Calculated properties

With PBEsol, we obtain for AgCuAl2S4 in I-42m (+0.5% (001) biaxial strain) a mh* (harmonic average over directions) of 0.538 m0, an E_strained − E_unstrained of 0.244 meV/atom and a ⟨σ∥⟩ (tension positive) of 0.413 GPa. With PBEsol, we obtain for indium digermanate (In2Ge2O7) in Fd-3m a mh* (harmonic average over directions) of 1.817 m0. With r2SCAN, we obtain for GaAl3B2N6 in P3m1 (at a pressure of 5 GPa) a mh* (harmonic average over directions) of 0.821 m0. Calculations on tristrontium aluminate (Sr3Al2O6) in I4/mmm (-1.2% (100) biaxial strain) with LDA yield a mh* (harmonic average over directions) of 1.054 m0. With HSE06, we obtain for BaPdO3 in P63mc (on the lattice of CaPdO3) (remark: doubtful) a mh* (harmonic average over directions) of 1.819 m0. Calculations on Ge7S2SeTe4 in R3m with r2SCAN (remark: doubtful: the gap is so narrow that the bands may be inverted) yield a mh* (harmonic average over directions) of 0.388 m0. Calculations on C2H6Zn in P21/c with r2SCAN+D3(BJ) yield a mh* (harmonic average over directions) of 1.769 m0. Calculations on Ba2CaB2Se6 in C2/m with PBEsol (remark: doubtful) yield a mh* (harmonic average over directions) of 0.522 m0. With PBEsol, we obtain for HgGaAlSe3Te in P1 a mh* (harmonic average over directions) of 0.259 m0. With HLE17, we obtain for In2SnF4 in I4/mmm a mh* (harmonic average over directions) of 1.377 m0 and a median optical transition energy of 4.905 eV. Calculations on C9H4IN3S2 in P2_1/c with LDA yield a mh* (harmonic average over directions) of 7.930 m0. With PBEsol, we obtain for MgCdZn2O4 in R3m (+3% biaxial strain in the (11-20) plane) (remark: doubtful: the gap is so narrow that the bands may be inverted) a mh* (harmonic average over directions) of 0.321 m0.